Calculated properties

- TiRh2Sn (space group I4/mmm): PET-MAD-S 1.6 (machine-learned potential) lowest optical phonon frequency at Γ (imaginary shown as negative) 108.2 cm^-1
- Mg4RhCu (space group I422), +2.25% shear strain between [110] and [001]: r²SCAN lowest optical phonon frequency at Γ (imaginary shown as negative) 98.87 cm^-1
- In2AlAs2Sb (space group I-4m2), at 3 GPa: PBEsol lowest optical phonon frequency at Γ (imaginary shown as negative) 32.35 cm^-1, directionally averaged lattice thermal conductivity κL at 300 K 6.632 W/m-K, κL (⊥ c, 300 K) 7.891 W/m-K, isotropic average of the lattice thermal conductivity tensor at 300 K in the absence of isotopic disorder 6.644 W/m-K
- Ca2CdBi2 (space group Cmc2_1): PET-OMat-S (machine-learned potential) lowest optical phonon frequency at Γ (imaginary shown as negative) 38.66 cm^-1
- AgCNS (space group Pnnm): PBEsol lowest optical phonon frequency at Γ (imaginary shown as negative) 18.15 cm^-1
- SnSi2 (space group I4_1/amd): r²SCAN lowest optical phonon frequency at Γ (imaginary shown as negative) 73.66 cm^-1, directionally averaged lattice thermal conductivity κL at 300 K 46.84 W/m-K, κL (⊥ c, 300 K) 54.01 W/m-K, lattice thermal conductivity parallel to c (300 K) 32.51 W/m-K, isotropic average of the lattice thermal conductivity tensor at 300 K in the absence of isotopic disorder 54.68 W/m-K
- Bi2Se3 (space group R-3c): r2SCAN+D4 lowest optical phonon frequency at Γ (imaginary shown as negative) 30.88 cm^-1
- CoPS (space group Pmn2_1), -2% uniaxial strain along [100]: HSE06 lowest optical phonon frequency at Γ (imaginary shown as negative) 206.2 cm^-1